crystal & case & theory & remark & electronic adsorption energy ΔE_ads, exothermic negative [eV] \\
\hline
Hf(OiPr)4 adsorbed on α-cristobalite SiO2(101) with 2.4 OSiMe3 and 2.4 OH per nm² & molecular adsorption, coverage 0.61 nm⁻² & ωB97M-V//r2SCAN+rVV10 & not checked against measurements; one of several forms of this termination; counts from the monomer, though the vapour can be largely dimers & -1.02 \\
MoO2Cl2(ads) on a-HfO2, OH site density 6.7 /nm² & molecular adsorption, coverage 0.84 nm⁻² & ωB97M-V//r2SCAN+rVV10 & not checked against measurements; one small patch, and a learned potential made the glass & -1.87 \\
CH4 on Si(100)-(2×1) bearing an OH–H pair on every dimer in the same-side (non-alternating) arrangement along the row & molecular adsorption, coverage 0.85 nm⁻² & HSE06-D3//r2SCAN+rVV10 & not checked against measurements & -0.15 \\
TiCl4 adsorbed on amorphous InGaZnO4 with 6.9 OH per nm² & coverage 0.86 per nm², intact & rev-vdW-DF2//r2SCAN+rVV10 & not checked against measurements; one small patch, and a learned potential made the glass; the surface is metastable, as it has a lower form; a bond of the surface opens & -1.92 \\